Simulation summary

Within vdW-DF-cx, HfTi$_{3}$N$_{4}$Cl$_{4}$ (space group Cmm2) is found to have a formation energy of -2.0 eV per atom.